Simulation summary

r2SCAN run on (111)-oriented Heusler Cu2HfAl surface, terminated by half a plane of Cu over Al finished: work function = 4.08 eV
r2SCAN with HSE06 band edges run on BiCdS2Br in C2/m, fluorine dopant on a sulfur site (F_S), atomic position 4i: 0.36, 0, 0.95 finished: ZPL position for hole capture by a center of charge 0 = 2.20 eV, E_rel (h⁺ capture at q = 0) = 1.03 eV, average vibrational quantum for hole capture by a center of charge 0 = 17 meV, lower bound on the HR factor for hole capture at charge 0 = 59.8, classical barrier for nonradiative hole capture in charge state 0 = 0.33 eV, Eem (radiative h⁺ capture, initial charge 0) = 1.17 eV
r2SCAN run on (0001)-oriented FeRh4Ge2 surface in R-3m, terminated by Rh over Ge finished: work function = 4.31 eV
HSE06 run on LaV(PO4)2 in C2, (100) surface, ending in O over O, from the bulk band edges finished: electron affinity (EA) = 4.97 eV
r2SCAN run on (10-10)-oriented La3ZnAlS7 surface in P63, terminated by half a plane of Zn over S finished: surface formation energy = 0.63 J m-2
r2SCAN run on (100)-oriented LiEu2(CN2)Br3 surface in Fd-3m, terminated by half a plane of Br over Br finished: empty surface state depth below EC = 0.17 eV, isotropic surface stress f (tensile positive) = 0.3 N/m
HSE06 run on wittichenite (BiCu3S3), hydrogen at an interstitial site (H_i) finished: (-/+) CTL above the VBM = 0.96 eV, (-/+) CTL below the CBM = 0.75 eV
r2SCAN+rVV10 run on (100)-oriented La2NiSb surface in Pnma, terminated by Sb over La and Ni finished: work function = 3.52 eV
r2SCAN run on (100)-oriented sulvanite copper niobium sulfide surface, terminated by half a plane of Cu over 2 S, from the bulk band edges finished: ionization potential (IP) = 4.79 eV
r2SCAN+U+rVV10 run on InCrBr6 in C2 finished: magnetic moment per atom = 0.00 μ_B/atom
r2SCAN run on MgHfN2 in I41/amd, (101) surface, ending in MgN over HfN, from the bulk band edges finished: ionization potential (IP) = 4.21 eV
r2SCAN run on MnRh0.5Ir0.5 in Pm-3m, randomly substituted solid solution finished: formation energy from the elements = -0.40 eV/atom
r2SCAN run on (0001)-oriented Ho2In surface in P63/mmc, terminated by half a plane of Ho over HoIn finished: isotropic surface stress f (tensile positive) = 0.9 N/m
r2SCAN run on beta-Si3N4 in P63/m, P on Si's site next to interstitial H (remark: some electrons of P_Si–H_i(-4) may be the host's own; P_Si–H_i(-4) may not be converged) finished: metastable (4-/3-) CTL above the VBM = 4.27 eV
r2SCAN+rVV10 run on tetraindium triselenide in Pnnm, neutral selenium vacancy (V_Se), 4g (0.34, 0.42, 0), selenium-rich growth finished: total moment difference (final − initial) = 0.0 μ_B
DD-RSH-CAM run on TaI2Cl2 in Immm, hydrogen at an interstitial site (H_i) finished: (0/+) CTL above the VBM = 1.49 eV, (0/+) CTL below the CBM = 1.13 eV
r2SCAN run on hafnium(IV) oxide in Pca21, magnesium–vacancy complex (Mg_Hf–V_O) finished: metastable (0/+) CTL above the VBM = 0.03 eV, metastable (3-/2-) CTL above the VBM = 5.05 eV, metastable (4-/3-) CTL above the VBM = 4.70 eV
r2SCAN run on RhSn2 in Cmce, neutral rhodium vacancy (V_Rh), Rh-rich chemical potentials finished: unrelaxed formation energy E_f = 1.78 eV, total moment difference (final − initial) = 0.0 μ_B
r2SCAN run on (100)-oriented eta-Nb3Cr3C surface, terminated by Nb over 2 Cr finished: work function = 3.96 eV
RPA+ on HSE06's orbitals run on diamond-cubic carbon, diffusion of interstitial nickel, q = 0 finished: 3D migration barrier = 0.41 eV
r2SCAN+rVV10 run on Bi3O2Se3 in I4/mmm finished: exfoliation energy (E_exf) = 34.0 meV Å⁻², E_exf per atom = 34 meV per atom, ionization potential (IP) of the isolated layer = 5.04 eV
r2SCAN run on (010)-oriented Na3AlP2 surface in Ibam, terminated by Na over P, from the bulk band edges finished: electron affinity (EA) = 0.95 eV
r2SCAN with HSE06 band edges run on scheelite strontium tungsten oxide, tungsten-on-strontium antisite (W_Sr) finished: N_unpaired (q = +4) = 0.00, N_unpaired (q = +3) = 1, N_unpaired (q = +2) = 2, N_unpaired (q = +1) = 3, N_unpaired (q = 0) = 0.00, N_unpaired (q = -1) = 1
r2SCAN with HSE06 band edges run on K2GeF6 in P-3m1, F vacancy, in the growth that favours it most finished: formation energy at the VBM for charge state +1 = -4.18 eV, formation energy at the VBM for charge state 0 = 1.48 eV, formation energy at the VBM for charge state -1 = 7.69 eV
r2SCAN with HSE06 band edges run on magnesium tin nitride in I-42d, praseodymium dopant on a magnesium site (Pr_Mg) (remark: 4f levels left out) finished: (0/+) CTL above the VBM = 2.15 eV, (0/+) CTL below the CBM = 0.03 eV
r2SCAN with HSE06 band edges run on CdSO4·H2O in P21/c, silver dopant on a cadmium site (Ag_Cd) finished: no-phonon line energy for electron trapping by the defect in charge state 0 = 3.27 eV, relaxation energy for electron capture in charge state 0 = 1.23 eV, average vibrational quantum for electron capture by a centre of charge 0 = 88 meV, classical barrier height Eb for radiationless electron capture at defect charge 0 = 0.84 eV, PL band maximum ħω_max for radiative capture of a CBM electron in charge state 0 = 2.04 eV, emission FWHM at 300 K for electron capture in charge state 0 = 0.80 eV
r2SCAN+rVV10 with HSE06 band edges run on alpha-germanium(II) selenide, oxygen dopant on a selenium site (O_Se) finished: (2-/0) CTL above the VBM = 1.23 eV, (2-/0) CTL below the CBM = 0.12 eV
r2SCAN+rVV10 run on (100)-oriented MgCd3S4 surface in P-43m, terminated by half a plane of Cd over 2 S finished: surface formation energy = 0.77 J m-2
r2SCAN+rVV10 with HSE06 band edges run on α-gallium germanium telluride, germanium vacancy (V_Ge) finished: (-/0) CTL above the VBM = 0.03 eV, (-/0) CTL below the CBM = 0.87 eV, (2-/-) CTL above the VBM = 0.10 eV, (2-/-) CTL below the CBM = 0.80 eV
r2SCAN run on (11-1)-oriented Pd5As surface in C2/m, terminated by 2 Pd over Pd finished: work function = 4.72 eV
HSE06 run on zincblende zinc telluride, diffusion of interstitial bromine, q = -1 finished: 3D migration barrier = 0.88 eV
HSE06 run on (001)-oriented CuV3O8 surface in P-1, terminated by half a plane of Cu over O, from the bulk band edges finished: ionization potential (IP) = 7.97 eV